## Al(CH3)2Cl adsorbed on Al-terminated γ-TiAl(110) precovered with 6.6 I per nm², 1.37 nm² cell
rev-vdW-DF2 results
remark: the surface itself rearranges; the layer rearranges into a higher form than its reference, and a lower one may exist; an adsorbed state may be short-lived; may include a further rebuilding of the surface
shortest Cl–Al bond length between adsorbate and surface: 2.38 Å
d_max(Al-C) within the adsorbate: 1.96 Å
internal Al-Cl bond length of the adsorbate: 2.33 Å